Relaxed structures from a DFT study of interstitial H near the interface of Si3N4 on the polar faces of GaN

They can include metastable forms and reference structures, such as a clean host or a free molecule. Learned potentials proposed many of the starting structures, and made any amorphous part.

A periodic cell (Ga75H22N146Si50, net moment 1 μB), relaxed in r2SCAN:
293
Lattice="11.4786 0 0 -0.4415 11.4701 0 -0.2932 -0.2245 23.9293" pbc="T T T"
H 7.214 10.314 0.015
N 10.157 1.23 0.438
N 0.03 6.625 0.542
N 9.182 4.402 0.682
N 1.681 0.43 0.83
N 6.986 1.966 0.787
N 3.835 2.712 0.838
N 0.76 3.563 0.833
N 6.128 4.98 0.762
N 2.162 8.855 0.821
N 10.532 9.633 0.772
N 4.299 11.09 0.78
N 3.053 5.774 0.855
N 8.298 7.353 0.917
N 5.255 8.076 0.88
N 7.408 10.405 1.002
Ga 8.731 2.498 1.242
Ga 10.128 7.837 1.337
Ga 9.224 10.97 1.303
Ga 6.522 0.277 1.443
Ga 3.366 0.9 1.448
Ga 0.399 1.676 1.351
Ga 5.687 3.172 1.403
Ga 10.948 4.87 1.414
Ga 4.746 6.261 1.407
Ga 1.782 7.028 1.357
Ga 0.835 10.181 1.374
Ga 2.579 4.085 1.46
Ga 7.842 5.558 1.452
Ga 6.989 8.613 1.541
Ga 3.91 9.336 1.484
N 0.347 1.743 3.324
N 8.784 2.508 3.257
N 10.959 4.83 3.331
N 1.686 7.09 3.34
N 10.095 7.844 3.3
N 0.805 10.123 3.349
N 9.207 10.938 3.283
N 6.518 0.202 3.392
N 3.462 0.949 3.397
N 5.643 3.262 3.362
N 2.561 4.005 3.402
N 7.864 5.547 3.37
N 4.804 6.318 3.377
N 6.987 8.612 3.444
N 3.899 9.364 3.402
Ga 1.67 0.452 3.975
Ga 10.08 1.242 3.97
Ga 7.001 1.999 3.951
Ga 3.89 2.735 4.021
Ga 0.794 3.509 3.991
Ga 9.201 4.268 3.973
Ga 6.09 5.031 4.012
Ga 3.014 5.808 3.979
Ga -0.058 6.599 4
Ga 8.335 7.335 3.997
Ga 2.112 8.861 4.009
Ga 10.519 9.647 3.959
Ga 7.438 10.427 3.985
Ga 4.33 11.158 4.047
Ga 5.217 8.084 4.05
N 1.672 0.462 5.946
N 10.078 1.238 5.928
N 6.992 1.992 5.921
N 0.797 3.511 5.946
N 9.202 4.278 5.923
N 3.007 5.809 5.944
N -0.071 6.577 5.943
N 8.317 7.342 5.935
N 10.51 9.648 5.92
N 7.423 10.415 5.932
N 3.886 2.746 5.971
N 6.097 5.034 5.953
N 5.21 8.098 5.986
N 2.118 8.876 5.956
N 4.322 11.161 5.989
Ga 6.537 0.214 6.583
Ga 3.429 0.969 6.614
Ga 0.363 1.733 6.612
Ga 8.748 2.497 6.576
Ga 5.657 3.246 6.585
Ga 2.562 4.028 6.596
Ga 10.967 4.788 6.582
Ga 7.866 5.551 6.55
Ga 4.769 6.302 6.597
Ga 1.7 7.091 6.591
Ga 10.082 7.86 6.556
Ga 6.988 8.627 6.566
Ga 3.878 9.374 6.611
Ga 0.801 10.155 6.591
Ga 9.183 10.928 6.557
N 6.514 0.21 8.543
N 8.741 2.503 8.53
N 5.647 3.241 8.536
N 10.979 4.791 8.535
N 7.858 5.556 8.486
N 4.772 6.293 8.544
N 1.704 7.103 8.537
N 10.082 7.872 8.493
N 6.982 8.632 8.514
N 9.165 10.937 8.498
N 3.425 0.973 8.566
N 0.369 1.729 8.586
N 2.561 4.028 8.555
N 3.871 9.362 8.552
N 0.807 10.156 8.569
Ga 9.191 4.304 9.122
Ga -0.066 6.603 9.123
Ga 8.31 7.337 9.107
Ga 5.217 8.087 9.139
Ga 10.514 9.677 9.097
Ga 10.066 1.226 9.177
Ga 6.974 1.987 9.181
Ga 3.879 2.756 9.211
Ga 0.819 3.514 9.237
Ga 6.109 5.018 9.154
Ga 2.996 5.809 9.204
Ga 2.114 8.874 9.247
Ga 7.402 10.42 9.164
Ga 4.292 11.149 9.174
Ga 1.689 0.448 9.284
H 9.07 9.341 10.625
N 9.191 4.347 11.049
N -0.051 6.629 11.049
N 8.3 7.332 11.03
N 9.993 9.601 10.991
N 10.049 1.254 11.124
N 6.12 4.978 11.105
N 5.23 8.043 11.075
N 7.345 10.417 11.149
N 4.242 11.104 11.112
N 1.714 0.456 11.248
N 6.979 1.968 11.153
N 3.886 2.773 11.165
N 0.821 3.529 11.233
N 2.99 5.814 11.152
N 2.137 8.861 11.207
Ga 6.423 0.173 11.714
Ga 8.761 2.579 11.691
Ga 10.962 4.861 11.651
Ga 7.842 5.603 11.724
Ga 4.784 6.251 11.711
Ga 10.08 7.815 11.734
Ga 6.973 8.581 11.704
Ga 5.652 3.22 11.773
Ga 1.674 7.081 11.832
Ga 3.931 9.285 11.761
Ga 3.474 0.989 11.858
Ga 0.345 1.707 11.852
Ga 2.593 4.062 11.926
Ga 9.032 11.075 11.896
Ga 1.015 10.162 12.222
H 3.748 1.13 13.438
H 0.189 1.559 13.39
N 8.954 2.949 13.547
N 6.1 -0.001 13.555
N 10.815 5.204 13.588
N 8.101 5.774 13.637
N 5.04 6.083 13.603
N 10.02 7.822 13.623
N 7.006 8.277 13.595
N 2.96 4.273 13.803
N 1.424 7.154 13.762
N 4.111 8.643 13.76
N 9.032 -0.016 13.928
N 5.585 3.123 13.87
H 0.007 4.537 14.003
H 6.559 3.374 14.079
Si 9.17 4.57 14.083
Si 8.423 7.418 14.149
H 4.305 9.584 14.137
N 1.783 9.844 14.099
Si 5.53 7.586 14.205
Si -0.192 6.843 14.276
H 0.465 2.655 14.45
Si 4.568 4.638 14.361
Si 2.455 8.311 14.536
H 9.339 10.951 14.456
Si 5.607 1.327 14.59
Si 6.961 11.167 14.62
Si 8.847 1.716 14.713
N 0.568 3.392 15.154
N 7.272 1.366 15.281
Si 2.19 3.897 15.274
Si 0.963 10.586 15.313
N 1.54 0.801 15.525
N 9.223 4.312 15.749
N 10.72 10.611 15.69
N 4.676 0.455 15.922
N 10.115 1.818 15.901
N 3.388 2.732 15.853
N 5.726 7.628 15.919
N 8.496 7.861 15.856
N 6.604 10.164 15.929
N -0.37 6.783 16.023
N 4.723 4.827 16.092
Si 10.633 3.443 16.176
N 2.84 7.995 16.22
Si -0.087 0.781 16.28
Si 3.04 1.172 16.292
H 9.06 5.098 16.365
N 1.967 5.241 16.408
Si 7.063 8.58 16.447
Si 9.824 7.579 16.906
Si 4.418 7.904 16.93
Si 5.289 10.853 16.929
Si 4.556 3.336 16.99
N 1.325 10.026 16.96
H 6.443 2.057 17.075
Si 3.464 5.388 17.211
Si 0.515 5.74 17.162
Si -0.336 10.184 17.323
N 4.28 9.559 17.547
N 11.085 4.195 17.618
Si 2.546 9.141 17.635
N 5.716 2.357 17.73
H 6.827 6.032 17.839
N 2.613 1.345 17.938
N -0.138 0.307 18.008
N 10.32 8.903 17.954
N 9.412 6.424 18.092
N 4.104 6.674 18.125
N 6.873 0.111 18.18
N 3.512 3.993 18.205
N 7.106 8.756 18.159
H 2.075 0.597 18.35
N 0.622 6.733 18.6
H 8.747 2.127 18.662
Si 7.941 5.978 18.797
Si 2.684 2.723 18.942
Si 7.388 10.349 18.889
N 9.651 2.192 19.124
Si 10.072 3.872 19.055
Si 5.93 1.262 19.158
N 8.366 4.413 19.34
Si 10.372 0.673 19.422
Si 10.58 6.499 19.379
N 2.137 8.824 19.363
N 8.993 10.658 19.514
Si 6.516 8.113 19.727
Si 10.123 9.282 19.656
Si 4.296 6.258 19.843
N 4.989 -0.077 19.957
N 1.307 3.014 19.967
Si 1.622 7.248 19.959
N 3.822 2.291 20.129
N 10.939 4.963 20.08
N 5.445 4.885 20.18
N 2.581 5.841 20.285
N 7.512 6.847 20.25
N 9.913 7.756 20.327
N 4.912 7.91 20.29
N 6.651 9.743 20.323
N 6.414 2.458 20.379
Si 7.126 4.026 20.441
N 2.154 0.304 20.513
Si 1.135 4.638 20.618
N -0.013 9.875 20.606
Si 1.733 10.048 20.596
Si 3.787 0.73 20.799
Si 4.909 3.352 20.765
Si 4.794 9.724 20.813
N 10.998 0.924 21.138
Si 1.139 1.584 21.056
H -0.371 10.692 21.116
Si 8.705 7.359 21.475
H 0.178 8.22 21.53
N 0.717 7.355 21.573
N 3.151 9.865 21.689
Si 7.272 10.085 21.921
N 8.371 0.277 22.143
N 7.369 4.294 22.178
N 0.78 4.819 22.325
N 8.216 8.735 22.323
N 4.522 3.629 22.418
N 9.554 6.014 22.364
N 5.542 10.141 22.412
H 7.568 0.817 22.49
N 4.086 0.933 22.475
Si 9.808 1.251 22.498
N 1.68 2.291 22.538
N 10.124 3.026 22.517
H 5.501 6.116 22.562
Si -0.157 6.226 22.652
Si 8.973 4.387 22.837
Si 5.79 4.718 22.942
Si 3.431 2.399 23.047
Si 0.384 3.342 23.042
Si 4.059 10.822 22.963
H 1.928 8.628 23.728
H 10.165 9.391 23.68
H 7.951 7.282 23.835
H 4.995 7.904 23.79

A periodic cell (Ga75H22N146Si50, charge -1), relaxed in r2SCAN:
293
Lattice="11.4786 0 0 -0.4415 11.4701 0 -0.2932 -0.2245 23.9293" pbc="T T T"
H 7.277 10.288 0.017
N 10.172 1.225 0.44
N 0.043 6.622 0.543
N 9.193 4.397 0.684
N 1.701 0.425 0.828
N 7.007 1.958 0.788
N 3.851 2.708 0.839
N 0.772 3.561 0.837
N 6.145 4.972 0.763
N 3.076 5.765 0.849
N 2.186 8.847 0.816
N 10.555 9.627 0.773
N 4.314 11.087 0.779
N 8.319 7.346 0.923
N 5.283 8.069 0.882
N 7.435 10.397 1.007
Ga 8.751 2.49 1.256
Ga 10.15 7.833 1.347
Ga 9.251 10.964 1.317
Ga 6.546 0.266 1.444
Ga 0.418 1.669 1.354
Ga 5.707 3.162 1.409
Ga 10.96 4.865 1.421
Ga 4.768 6.253 1.413
Ga 1.803 7.018 1.353
Ga 0.86 10.174 1.376
Ga 3.385 0.895 1.453
Ga 2.597 4.08 1.464
Ga 7.859 5.552 1.461
Ga 3.937 9.329 1.48
Ga 7.015 8.607 1.553
N 0.374 1.727 3.326
N 8.819 2.49 3.267
N 10.986 4.814 3.335
N 1.72 7.073 3.332
N 10.131 7.832 3.301
N 0.841 10.111 3.345
N 9.245 10.925 3.29
N 6.559 0.187 3.394
N 3.498 0.939 3.395
N 5.678 3.25 3.365
N 2.592 3.989 3.401
N 7.898 5.535 3.374
N 4.841 6.304 3.377
N 3.94 9.352 3.394
N 7.026 8.602 3.452
Ga 1.705 0.441 3.979
Ga 10.114 1.221 3.997
Ga 7.036 1.985 3.965
Ga 3.925 2.723 4.029
Ga 0.826 3.49 3.997
Ga 9.23 4.253 3.989
Ga 6.128 5.019 4.026
Ga 3.051 5.792 3.981
Ga -0.022 6.584 4.003
Ga 8.373 7.321 4.009
Ga 2.153 8.846 4.001
Ga 10.557 9.633 3.971
Ga 7.482 10.415 4.009
Ga 4.368 11.145 4.048
Ga 5.256 8.072 4.055
N 1.719 0.451 5.938
N 7.038 1.979 5.928
N 0.84 3.479 5.946
N 9.239 4.254 5.935
N 3.061 5.782 5.937
N -0.022 6.549 5.938
N 8.37 7.326 5.936
N 2.178 8.852 5.935
N 10.566 9.624 5.921
N 10.118 1.198 5.956
N 3.936 2.731 5.974
N 6.153 5.022 5.963
N 5.264 8.08 5.982
N 7.486 10.401 5.954
N 4.371 11.147 5.983
Ga 6.588 0.199 6.595
Ga 3.476 0.952 6.618
Ga 0.402 1.702 6.635
Ga 8.795 2.47 6.604
Ga 5.706 3.236 6.6
Ga 2.604 4.004 6.602
Ga 11.011 4.757 6.582
Ga 7.922 5.547 6.585
Ga 4.819 6.287 6.602
Ga 1.755 7.07 6.576
Ga 10.137 7.84 6.57
Ga 7.043 8.609 6.584
Ga 3.933 9.357 6.608
Ga 0.863 10.134 6.584
Ga 9.252 10.88 6.63
N 6.571 0.201 8.54
N 5.701 3.242 8.548
N 11.03 4.737 8.522
N 7.931 5.569 8.522
N 4.83 6.277 8.542
N 1.777 7.067 8.507
N 10.162 7.823 8.485
N 7.045 8.615 8.516
N 3.949 9.347 8.537
N 0.917 10.136 8.511
N 3.479 0.963 8.568
N 0.401 1.684 8.606
N 8.796 2.466 8.555
N 2.6 3.996 8.556
N 9.266 10.844 8.586
Ga 9.243 4.28 9.141
Ga 0.008 6.551 9.082
Ga 5.285 8.074 9.141
Ga 10.101 1.158 9.244
Ga 7.019 1.974 9.196
Ga 3.931 2.741 9.216
Ga 0.858 3.466 9.249
Ga 6.179 5.023 9.17
Ga 3.058 5.778 9.197
Ga 8.409 7.376 9.174
Ga 2.187 8.836 9.224
Ga 10.67 9.573 9.228
Ga 7.461 10.397 9.197
Ga 4.349 11.133 9.174
Ga 1.739 0.408 9.268
N 0.143 6.405 10.987
N -0.338 9.217 10.989
N 9.223 4.337 11.067
N 6.213 5.015 11.117
N 3.073 5.749 11.139
N 8.413 7.485 11.083
N 5.294 8.024 11.071
N 7.269 10.456 11.119
N 4.25 11.113 11.114
N 10.025 1.183 11.187
N 6.993 1.992 11.162
N 3.929 2.756 11.171
N 0.852 3.434 11.249
N 2.344 8.762 11.164
N 1.743 0.396 11.257
H 10.981 7.149 11.252
Ga 6.414 0.216 11.727
Ga 8.774 2.562 11.726
Ga 10.995 4.762 11.679
Ga 7.955 5.711 11.716
Ga 4.846 6.246 11.703
Ga 6.997 8.629 11.71
Ga 5.694 3.263 11.774
Ga 1.778 7.029 11.806
Ga 4.037 9.284 11.759
Ga 3.486 0.978 11.855
Ga 0.337 1.615 11.867
Ga 2.616 4.021 11.917
Ga 1.074 10.018 11.921
Ga 9.746 8.809 12.11
Ga 8.921 11.008 12.079
H 0.216 1.488 13.413
H 3.794 1.185 13.466
N 6.049 0.049 13.57
N 8.897 2.971 13.585
N 10.792 5.193 13.589
N 4.993 6.116 13.611
N 6.974 8.284 13.613
N 8.074 5.791 13.651
N 1.414 7.131 13.722
N 9.994 7.817 13.691
N 5.543 3.176 13.85
N 2.929 4.271 13.802
N 4.076 8.695 13.764
H -0.027 4.535 14.035
N 1.578 9.818 13.956
N 8.903 0.121 14.076
H 6.513 3.402 14.1
Si 9.138 4.589 14.092
Si -0.21 6.84 14.241
Si 8.389 7.42 14.176
Si 5.492 7.616 14.208
H 4.274 9.63 14.152
Si 4.535 4.663 14.351
H 0.419 2.653 14.458
Si 2.388 8.344 14.474
H 9.221 11.053 14.533
Si 5.472 1.37 14.57
Si 6.863 11.261 14.692
Si 8.732 1.783 14.797
N 0.532 3.386 15.165
Si 0.868 10.597 15.232
N 7.124 1.457 15.346
Si 2.158 3.895 15.266
N 1.48 0.805 15.514
N 10.64 10.642 15.675
N 9.195 4.344 15.763
N 4.587 0.433 15.929
N 3.351 2.719 15.851
N 5.679 7.644 15.925
N 8.443 7.863 15.884
N 6.527 10.185 15.946
N 10.046 1.856 15.963
N -0.391 6.782 16.011
N 4.687 4.822 16.09
Si 10.599 3.466 16.19
N 2.791 8.036 16.173
Si -0.148 0.804 16.278
Si 2.975 1.163 16.299
H 9.036 5.132 16.375
N 1.939 5.245 16.397
Si 7.013 8.601 16.447
Si 9.799 7.583 16.893
Si 4.357 7.922 16.912
N 1.268 10.026 16.886
Si 5.217 10.86 16.94
H 6.37 2.035 17.048
Si 4.516 3.331 16.985
Si 3.432 5.387 17.202
Si 0.49 5.752 17.151
Si -0.381 10.196 17.29
N 11.067 4.211 17.628
Si 2.484 9.16 17.597
N 4.22 9.564 17.559
N 5.665 2.346 17.73
H 6.803 6.044 17.842
N 2.544 1.355 17.943
N 10.296 8.912 17.944
N -0.167 0.309 18.005
N 9.392 6.434 18.092
N 4.046 6.688 18.108
N 6.838 0.116 18.184
N 3.476 3.997 18.202
N 7.071 8.77 18.161
H 1.966 0.632 18.343
H 8.751 2.136 18.636
N 0.6 6.742 18.593
Si 7.921 5.989 18.795
Si 2.65 2.731 18.945
Si 7.358 10.358 18.887
N 9.633 2.202 19.141
Si 10.056 3.883 19.061
Si 5.906 1.271 19.154
N 8.347 4.423 19.337
N 2.089 8.845 19.34
Si 10.351 0.678 19.425
Si 10.56 6.509 19.373
N 8.966 10.666 19.514
Si 10.103 9.292 19.645
Si 6.494 8.122 19.722
Si 4.266 6.271 19.827
Si 1.597 7.263 19.946
N 4.965 -0.067 19.956
N 1.278 3.025 19.975
N 3.79 2.303 20.134
N 10.917 4.978 20.087
N 5.42 4.898 20.169
N 2.556 5.855 20.282
N 7.493 6.858 20.251
N 9.895 7.767 20.322
N 4.887 7.916 20.278
N 6.629 9.75 20.324
N 6.388 2.47 20.371
Si 7.109 4.031 20.437
N 2.132 0.313 20.518
Si 1.114 4.652 20.619
N -0.038 9.884 20.607
Si 1.708 10.058 20.588
Si 3.765 0.739 20.799
Si 4.886 3.365 20.756
Si 4.772 9.733 20.806
N 10.982 0.928 21.142
Si 1.122 1.593 21.062
H -0.398 10.697 21.123
Si 8.69 7.369 21.473
H 0.156 8.228 21.527
N 0.699 7.365 21.569
N 3.13 9.869 21.681
Si 7.253 10.092 21.919
N 8.358 0.282 22.154
N 7.366 4.293 22.174
N 0.771 4.826 22.327
N 8.2 8.744 22.322
N 4.518 3.633 22.417
N 9.544 6.024 22.369
N 5.524 10.141 22.407
H 7.563 0.818 22.524
N 4.075 0.934 22.474
Si 9.803 1.252 22.504
N 1.676 2.297 22.541
N 10.124 3.029 22.521
H 5.501 6.112 22.567
Si -0.165 6.234 22.654
Si 8.972 4.39 22.838
Si 5.792 4.714 22.946
Si 3.431 2.401 23.049
Si 0.383 3.348 23.047
Si 4.049 10.823 22.961
H 1.951 8.622 23.723
H 10.187 9.388 23.682
H 7.971 7.27 23.842
H 5.03 7.894 23.791

A periodic cell (Ga75H22N146Si50, charge +1), relaxed in r2SCAN:
293
Lattice="11.4786 0 0 -0.4415 11.4701 0 -0.2932 -0.2245 23.9293" pbc="T T T"
H 7.253 10.292 0.026
N 10.162 1.229 0.443
N 0.034 6.628 0.545
N 9.185 4.403 0.687
N 1.69 0.431 0.84
N 6.995 1.964 0.797
N 3.841 2.712 0.839
N 0.763 3.565 0.838
N 6.133 4.979 0.764
N 2.172 8.855 0.829
N 10.542 9.633 0.782
N 4.304 11.091 0.784
N 3.061 5.776 0.866
N 8.308 7.355 0.929
N 5.27 8.078 0.893
N 7.421 10.402 1.015
Ga 8.741 2.497 1.247
Ga 10.138 7.838 1.346
Ga 9.236 10.97 1.314
Ga 6.532 0.271 1.442
Ga 0.406 1.676 1.352
Ga 5.694 3.17 1.405
Ga 10.952 4.874 1.417
Ga 4.757 6.262 1.409
Ga 1.787 7.028 1.36
Ga 0.845 10.181 1.379
Ga 3.376 0.901 1.453
Ga 2.586 4.084 1.458
Ga 7.847 5.56 1.457
Ga 3.922 9.336 1.488
Ga 7.003 8.612 1.561
N 0.361 1.736 3.332
N 8.802 2.501 3.267
N 10.973 4.829 3.34
N 10.112 7.844 3.313
N 9.226 10.934 3.298
N 6.539 0.194 3.399
N 3.48 0.945 3.404
N 5.661 3.259 3.368
N 2.578 3.998 3.402
N 7.881 5.55 3.38
N 4.824 6.315 3.383
N 1.699 7.087 3.35
N 3.917 9.361 3.409
N 0.82 10.12 3.358
N 7.01 8.61 3.467
Ga 1.688 0.447 3.977
Ga 10.097 1.234 3.983
Ga 7.018 1.993 3.951
Ga 3.909 2.732 4.02
Ga 0.812 3.503 3.982
Ga 9.213 4.264 3.971
Ga 6.11 5.028 4.015
Ga 3.034 5.802 3.968
Ga -0.045 6.599 4.009
Ga 8.359 7.333 4.014
Ga 2.129 8.861 4.009
Ga 10.537 9.644 3.97
Ga 7.462 10.426 4.001
Ga 4.351 11.155 4.048
Ga 5.236 8.081 4.053
N 7.014 1.984 5.928
N 0.824 3.498 5.94
N 9.217 4.271 5.927
N 3.038 5.796 5.937
N 10.537 9.642 5.94
N 1.698 0.45 5.955
N 10.1 1.22 5.954
N 3.914 2.739 5.974
N 6.129 5.031 5.962
N -0.054 6.575 5.966
N 8.355 7.344 5.964
N 5.237 8.093 5.993
N 2.141 8.875 5.961
N 7.462 10.412 5.959
N 4.352 11.156 5.996
Ga 6.567 0.207 6.59
Ga 3.456 0.963 6.61
Ga 0.39 1.722 6.607
Ga 8.768 2.489 6.574
Ga 5.684 3.242 6.583
Ga 2.588 4.018 6.585
Ga 10.988 4.765 6.556
Ga 7.896 5.553 6.561
Ga 4.797 6.295 6.59
Ga 1.737 7.081 6.562
Ga 10.116 7.873 6.593
Ga 7.013 8.624 6.571
Ga 3.904 9.37 6.602
Ga 0.82 10.147 6.607
Ga 9.222 10.909 6.6
N 8.765 2.498 8.533
N 5.681 3.241 8.54
N 11.006 4.75 8.509
N 7.9 5.576 8.512
N 4.806 6.284 8.543
N 1.754 7.082 8.509
N 7.01 8.627 8.527
N 3.899 9.355 8.548
N 6.556 0.194 8.56
N 3.458 0.965 8.571
N 0.401 1.71 8.586
N 2.591 4.013 8.551
N 10.142 7.887 8.572
N 0.828 10.141 8.59
N 9.222 10.905 8.572
Ga -0.006 6.55 9.027
Ga 9.22 4.298 9.114
Ga 8.354 7.365 9.115
Ga 5.239 8.08 9.124
Ga 10.095 1.232 9.176
Ga 7 1.979 9.178
Ga 3.914 2.747 9.206
Ga 0.855 3.487 9.22
Ga 6.145 5.018 9.152
Ga 3.035 5.79 9.187
Ga 2.143 8.851 9.208
Ga 7.449 10.401 9.183
Ga 4.326 11.139 9.166
Ga 1.724 0.436 9.271
Ga 10.559 9.683 9.259
N 9.215 4.361 11.047
N 0.091 6.424 10.961
N 10.067 1.293 11.118
N 6.167 4.997 11.109
N 3.018 5.79 11.139
N 8.346 7.421 11.055
N 5.224 8.044 11.067
N 4.278 11.089 11.107
N 6.998 1.965 11.152
N 3.919 2.757 11.164
N 0.872 3.459 11.233
H 10.681 6.86 11.176
N 2.131 8.821 11.174
N 7.429 10.403 11.166
N 1.741 0.415 11.256
N 10.562 9.86 11.327
Ga 6.464 0.168 11.717
Ga 8.761 2.59 11.689
Ga 10.997 4.722 11.677
Ga 7.889 5.635 11.725
Ga 4.806 6.243 11.705
Ga 6.927 8.611 11.713
Ga 3.919 9.286 11.745
Ga 5.681 3.227 11.778
Ga 1.722 7.043 11.834
Ga 3.504 0.971 11.859
Ga 0.372 1.672 11.854
Ga 2.627 4.035 11.923
Ga 9.772 8.312 11.94
Ga 9.079 11.119 11.888
Ga 0.968 10.121 12.032
H 3.759 1.123 13.441
H 0.198 1.468 13.386
N 6.098 -0.002 13.548
N 8.951 2.954 13.543
N 10.789 5.209 13.572
N 8.07 5.764 13.642
N 5.003 6.102 13.601
N 6.965 8.269 13.597
N 1.384 7.14 13.731
N 9.957 7.829 13.688
N 4.044 8.685 13.739
N 2.945 4.277 13.795
N 9.021 0.004 13.93
N 5.576 3.138 13.864
H -0.024 4.553 14.032
N 1.555 9.819 13.961
H 6.544 3.387 14.098
Si 9.148 4.569 14.087
H 4.251 9.622 14.122
Si 8.345 7.385 14.201
Si 5.469 7.609 14.204
Si -0.222 6.834 14.27
Si 4.55 4.646 14.36
H 0.44 2.653 14.451
Si 2.374 8.343 14.491
H 9.325 10.982 14.481
Si 5.585 1.33 14.579
Si 6.951 11.181 14.626
Si 8.828 1.726 14.716
N 0.539 3.408 15.133
N 7.25 1.379 15.277
Si 2.168 3.902 15.264
Si 0.88 10.601 15.257
N 1.507 0.807 15.506
N 9.203 4.326 15.749
N 10.654 10.642 15.674
N 3.359 2.734 15.842
N 4.646 0.454 15.9
N 10.092 1.836 15.907
N 5.675 7.65 15.909
N 8.44 7.836 15.882
N 6.582 10.171 15.927
N -0.402 6.782 16.01
N 4.702 4.828 16.087
Si 10.613 3.456 16.178
N 2.789 8.039 16.168
Si -0.115 0.8 16.29
Si 3.01 1.173 16.28
H 9.03 5.104 16.372
N 1.944 5.254 16.388
Si 7.016 8.587 16.46
Si 9.793 7.575 16.912
Si 4.358 7.923 16.909
N 1.272 10.02 16.891
Si 5.261 10.863 16.926
Si 4.529 3.336 16.983
H 6.42 2.062 17.073
Si 3.437 5.388 17.204
Si 0.495 5.745 17.157
Si -0.38 10.19 17.299
N 4.232 9.575 17.527
N 11.074 4.202 17.614
Si 2.496 9.168 17.61
N 5.684 2.355 17.721
H 6.807 6.038 17.842
N 2.582 1.346 17.926
N 10.287 8.909 17.94
N -0.156 0.308 18.004
N 9.393 6.42 18.094
N 4.05 6.693 18.102
N 6.843 0.115 18.174
N 3.482 3.994 18.194
N 7.07 8.764 18.162
H 2.044 0.602 18.344
N 0.599 6.745 18.585
H 8.724 2.136 18.686
Si 7.92 5.981 18.804
Si 2.665 2.722 18.939
Si 7.361 10.357 18.89
N 9.641 2.199 19.12
Si 10.058 3.878 19.058
Si 5.899 1.269 19.158
N 8.352 4.416 19.34
N 2.099 8.846 19.337
Si 10.355 0.677 19.426
Si 10.564 6.503 19.38
N 8.971 10.666 19.506
Si 6.495 8.118 19.731
Si 10.101 9.29 19.651
Si 4.271 6.268 19.83
Si 1.6 7.262 19.945
N 4.97 -0.078 19.953
N 1.295 3.019 19.969
N 3.818 2.288 20.112
N 10.929 4.969 20.078
N 5.423 4.893 20.165
N 2.559 5.852 20.272
N 7.494 6.853 20.253
N 9.893 7.763 20.32
N 4.886 7.915 20.276
N 6.634 9.748 20.326
N 6.399 2.464 20.372
Si 7.114 4.026 20.442
N 2.136 0.313 20.508
Si 1.124 4.646 20.618
N -0.035 9.883 20.599
Si 1.711 10.059 20.59
Si 3.77 0.73 20.799
Si 4.892 3.36 20.757
Si 4.773 9.728 20.811
N 10.984 0.928 21.138
Si 1.125 1.59 21.059
H -0.396 10.697 21.116
Si 8.691 7.366 21.478
H 0.159 8.227 21.522
N 0.7 7.362 21.561
N 3.13 9.87 21.682
Si 7.255 10.09 21.925
N 8.359 0.281 22.149
N 7.362 4.296 22.177
N 0.773 4.825 22.326
N 8.202 8.742 22.326
N 4.513 3.632 22.414
N 9.546 6.021 22.366
N 5.524 10.139 22.411
H 7.557 0.823 22.497
N 4.074 0.934 22.474
Si 9.799 1.254 22.502
N 1.673 2.295 22.54
N 10.119 3.029 22.521
H 5.492 6.116 22.564
Si -0.164 6.233 22.652
Si 8.968 4.391 22.839
Si 5.784 4.719 22.944
Si 3.426 2.401 23.048
Si 0.379 3.347 23.045
Si 4.046 10.823 22.963
H 1.938 8.629 23.736
H 10.175 9.392 23.69
H 7.959 7.287 23.848
H 5.019 7.91 23.803
